First-principles data

Compound; Case; Theory; Remark; Result
amorphous InGaZnO4 of low density (5.24 g/cm³); "O atom (bonded to 2 Ga and 2 Zn; 3.66 Å from the defect) at an O vacancy holding two H (charge +2; as one H on metal and a hydroxyl; the missing O was bonded to 2 In and 2 Zn; nearest metals In at 2.0 Å, In at 2.2 Å, Zn at 2.2 Å, Zn at 2.3 Å and Ga at 3.4 Å)"; HSE06 on r2SCAN geometries; "such values missed their lab check; a learned potential made the glass"; quadrupole coupling C_Q of ¹⁷O -3.33 MHz
amorphous In-Ga-Zn oxide (In:Ga:Zn = 5:1:3); "O atom (bonded to 2 In and 2 Zn; 3.62 Å from the defect) at interstitial H (charge +1; as a hydroxyl; nearest metals Zn at 2.3 Å, In at 2.6 Å, In at 2.7 Å, In at 2.8 Å and In at 2.9 Å)"; HSE06 on r2SCAN geometries; "such values missed their lab check; a learned potential made the glass"; quadrupole coupling C_Q of ¹⁷O 2.47 MHz
In-Ga-Zn oxide (amorphous, 1:2:1 metal atomic ratio); "O atom (bonded to 1 In, 2 Ga and 1 Zn; 3.19 Å from the defect) at an O vacancy holding one H (charge -1; as H on metal; the missing O was bonded to 1 In, 2 Ga and 1 Zn; nearest metals Ga at 1.8 Å, In at 2.0 Å, In at 2.2 Å, Zn at 2.5 Å and In at 3.2 Å)"; DFT-r2SCAN; "such values missed their lab check; a learned potential made the glass; the structure isn't a minimum in HSE06; metals trap two of the electrons, and in HSE06 such forms are almost never as stable as charge +1"; "quadrupole coupling C_Q of ¹⁷O 2.09 MHz; field-gradient asymmetry η 0.45"